[TM] monoclinic BiBaPS4 [C2/m], on the lattice of BaBiBS4: computed band gap = 0.00 eV